{"compound": "trigonal Sc3TiSn2N2", "space_group": "P3m1", "method": "DFT (PBEsol)", "remark": "without LO-TO splitting", "highest-frequency Γ mode without LO–TO splitting [cm-1]": 519}